Calculated properties

crystal  space group  functional  remark  formation energy [eV per atom]
rhombohedral FeCu3Ni3  No. 160  PET-OMat-S (machine-learned potential)  -  0.03
tetragonal FeRhCu2  No. 123  TPSS  doubtful: it includes the strain energy of another functional's geometry  0.05
monoclinic ZrMo2S8  No. 12  r2SCAN-L  doubtful: it includes the strain energy of another functional's geometry  -0.66
Hf2SiGeO8  Pmma  PBEsol  -  -2.75
D1a WNi4  -  BEEF-vdW  doubtful: it includes the strain energy of another functional's geometry  -0.06
monoclinic AgHfNbC  No. 10  PBEsol  -  -0.43
orthorhombic CsRbMgH4  No. 63  SCAN+rVV10  -  -0.35
orthorhombic ZrV2S  No. 63  BEEF-vdW  -  -0.70
monoclinic SrScAuSe3  No. 11  PET-OMAD-S (machine-learned potential)  -  -1.40
trigonal PbP2O6F2  No. 147  rev-vdW-DF2  -  -2.04
tetragonal Na2H4InO4I  No. 129  PBEsol  -  -1.33
monoclinic SnZrSe3Te  No. 6  MACE-MPA-0 (machine-learned potential)  doubtful: it includes the strain energy of another functional's geometry  -0.72
orthorhombic HfV2N  No. 36  MACE-MPA-0 (machine-learned potential)  -  -0.77
orthorhombic WAlO4  No. 47  r2SCAN  -  -2.49
TlMnF6  R-3  PBEsol  -  -2.10
trigonal Cr2MoSe4Te2  No. 156  r2SCAN  not the ground state; doubtful: it includes the strain energy of another functional's geometry  -0.31